DFT results

According to PBEsol, a (11-20) film of Bi (slab thickness of about 9 Å) has a unit-cell edge length a of 4.673 Å, a unit-cell parameter b of 7.836 Å, an average distance from each atom to its closest neighbor of 3.034 Å and a thickness excluding van der Waals radii of 6.553 Å.